{"formula": "Si(100)-2×1 slab with the dangling bond of every dimer atom saturated by one H", "case": "reaction Si-H* + Zr(MeCp)2Me(OMe) → Si-Zr(MeCp)2(OMe)* + CH4 (ligand exchange on a hydrogen-ended surface), periodic cell with a 1.18 nm² cross section", "xc": "r2SCAN+rVV10", "remark": "crowded by its periodic images; its k-points omit Γ, so the gap may be too wide", "computed gap of the thin slab with its surface states (at the transition state) [eV]": 1.66}